First-principles data

Calculations on Sn₂Cu₂Pd(112̄0) surface [P6̄m2] (4.4 Å slab) with HSE06 yield a work function Φ of 4.64 eV.

With HSE06, we obtain for the (110) surface of GaGe2Bi [I-42d] (6.4 Å film) (remark: doubtful) a work function Φ of 4.59 eV.